{"formula": "tetragonal BCl", "sg": "P42/nmc, tetragonal", "case": "at 1.5 GPa", "xc": "PET-OMat-S+D3(BJ) (machine-learned potential)", "min. optical phonon freq. at Γ (imag. as negative) [cm-1]": 64.06}
{"formula": "ScZr2Mg", "sg": "I-4m2", "xc": "DFT-r2SCAN", "average DOS within approximately ±0.2 eV of the Fermi level [states/eV per atom]": 1.229, "average band velocity magnitude at EF [10⁵ m/s]": 2.481, "directionally averaged bare plasma frequency [eV]": 3.216, "in-plane Drude plasma frequency [eV]": 3.209, "c-axis Drude plasma frequency [eV]": 3.228, "orientationally averaged ρλ figure of merit [10⁻¹⁶ Ω m²]": 13.09}
{"formula": "MnPd2In", "sg": "Fm-3m", "case": "at 5 GPa", "xc": "DFT-HSE06", "remark": "without LO-TO splitting", "highest optical phonon frequency at Γ [cm-1]": 196}
{"formula": "monoclinic Ti3CuAl2", "sg": "P2/m, monoclinic", "xc": "DFT-PBEsol", "average DOS within approximately ±0.2 eV of the Fermi level [states/eV per atom]": 1.035, "isotropic shear modulus μ (Hill approximation) [GPa]": 59.17, "VRH-averaged elastic modulus E [GPa]": 153.4, "directionally averaged bare plasma frequency [eV]": 3.911, "orientationally averaged ρλ figure of merit [10⁻¹⁶ Ω m²]": 10.04, "Poisson's ratio (Voigt–Reuss–Hill average)": 0.297}
{"formula": "In2Ga2AlP5", "sg": "I-4m2", "xc": "DFT-r2SCAN", "hole conductivity effective mass (directional harmonic mean) [m_0]": 0.245}
{"formula": "MgO2", "sg": "Pa-3", "case": "-3% biaxial strain in the (001) plane", "xc": "G0W0+BSE", "electron–hole binding energy of the lowest direct excitonic state [eV]": 3.310, "spectral position of the lowest-energy bright exciton [eV]": 7.740, "RI at 589 nm (incl. excitons)": 1.642}
{"formula": "rhombohedral Pb3Sn2S3Se2", "sg": "R3m, rhombohedral", "xc": "DFT-r2SCAN", "remark": "doubtful: the cell's symmetry or starting geometry may have kept it from a lower structure", "theoretical minimum direct band gap [eV]": 0.203}
{"formula": "trigonal HfCr2SiC4", "sg": "P3m1, trigonal", "xc": "MACE-MPA-0 (machine-learned potential)", "formation enthalpy [eV per atom]": 0.21}
{"formula": "orthorhombic Ba2Y2O5", "sg": "Ima2, orthorhombic", "xc": "r²SCAN+D3(BJ)-ATM", "remark": "doubtful", "hole conductivity effective mass (directional harmonic mean) [m_0]": 0.919}
{"formula": "rhombohedral CaZn4S4Se", "sg": "R3m, rhombohedral", "xc": "DFT-r2SCAN", "mean atomic volume [Å3/atom]": 22.1}
{"formula": "Pt4Mg3In5", "sg": "P-43m", "xc": "DFT-HSE06", "average DOS within approximately ±0.4 eV of the Fermi level [states/eV per atom]": 0.394}
{"formula": "rhombohedral ordered Mg0.6Zn0.4O", "sg": "R-3m, rhombohedral", "xc": "LAK", "theoretical minimum direct band gap [eV]": 3.904}
{"formula": "monoclinic GeCdSn2SbAs3", "sg": "Cm, monoclinic", "xc": "DFT-PBEsol", "average DOS within approximately ±0.2 eV of the Fermi level [states/eV per atom]": 0.300}
{"formula": "orthorhombic Ga5N4P", "sg": "Imm2, orthorhombic", "xc": "GFN1-xTB (tight binding)", "mean atomic volume [Å3/atom]": 14.7}
{"formula": "Al2NP", "sg": "P3m1", "case": "-1% biaxial strain in the (0001) plane", "xc": "DFT-PBEsol", "energy relative to the unstrained structure [meV per atom]": 2.061, "half-trace of the in-plane stress tensor (compression negative) [GPa]": -2.188}
{"formula": "In2Al3As4Sb", "sg": "R3m", "xc": "TASK", "conduction-band effective mass [m_0]": 0.11}
{"formula": "Rb4SSe", "sg": "R-3m", "xc": "DFT (LDA)", "theoretical minimum direct band gap [eV]": 1.759}
{"formula": "monoclinic PbZnCd2Se2Te2", "sg": "Cm, monoclinic", "xc": "PET-OMAD-S (machine-learned potential)", "bulk modulus K [GPa]": 35}
{"formula": "cubic RhPSe", "sg": "P213, cubic", "xc": "PET-OMat-S (machine-learned potential)", "remark": "without LO-TO splitting", "highest optical phonon frequency at Γ [cm-1]": 390}
{"formula": "orthorhombic WMo2", "sg": "Cmmm, orthorhombic", "xc": "DFT-r2SCAN", "theoretical E_gap [eV]": 0.00}
{"formula": "rhombohedral Mo3As2P", "sg": "R32, rhombohedral", "xc": "DFT-r2SCAN", "theoretical E_gap [eV]": 0.00}
{"formula": "VFeSb", "sg": "P63/mmc", "case": "-1.5% uniaxial strain along [1-100]", "xc": "DFT-HSE06", "remark": "doubtful", "total magnetic moment per atom [μB per atom]": 1.25}
{"formula": "trigonal Ag2CuAl3", "sg": "P-3m1, trigonal", "case": "at the lattice parameters of Pd2CuAl3", "xc": "DFT-r2SCAN", "ρλ product along [001] [10⁻¹⁶ Ω m²]": 11.95}
{"formula": "monoclinic Y2NBr3", "sg": "C2/m, monoclinic", "xc": "DFT-r2SCAN", "mean atomic volume [Å3/atom]": 26.9}
{"formula": "TiSi3C4", "sg": "Pmm2", "case": "+0.5% biaxial strain in the (001) plane", "xc": "DFT-PBEsol", "theoretical minimum direct band gap [eV]": 1.465}
{"formula": "triclinic CsKH2O2", "sg": "P1, triclinic", "xc": "r²SCAN-L", "mean atomic volume [Å3/atom]": 16.6}
{"formula": "rhombohedral InAl3As2Sb2", "sg": "R3m, rhombohedral", "case": "under biaxial strain of +3% in the (0001) plane", "xc": "PET-OMAD-S (machine-learned potential)", "min. optical phonon freq. at Γ (imag. as negative) [cm-1]": 39.61}
{"formula": "monoclinic Cu5Sb", "sg": "C2/m, monoclinic", "xc": "mTASK", "average DOS within approximately ±0.2 eV of the Fermi level [states/eV per atom]": 0.228}
{"formula": "trigonal MoVS2Se2", "sg": "P3m1, trigonal", "xc": "r²SCAN+D3(BJ)", "average DOS within approximately ±0.2 eV of the Fermi level [states/eV per atom]": 0.135, "spin polarization near the Fermi level [%]": -62.22, "largest on-site spin moment [μ_B]": 0.990}
{"formula": "Al6P3SbAs2", "sg": "Cm", "xc": "DFT-r2SCAN", "formation enthalpy [eV per atom]": -0.59}
{"formula": "monoclinic YLu3Sb2Te2", "sg": "Cm, monoclinic", "xc": "r²SCAN+SOC", "average DOS within approximately ±0.2 eV of the Fermi level [states/eV per atom]": 0.401}
{"formula": "hexagonal HfIrGe", "sg": "P-6m2, hexagonal", "xc": "HISS+SOC", "mean atomic volume [Å3/atom]": 16.2}